Calculated properties

formula & space group & method & volume [Å³/atom] \\
\hline
PbZn3SSe3 & Pmm2 & PBEsol & 25 \\
ordered Sn₀.₅Ge₀.₅Se & Cm & r2SCAN & 26 \\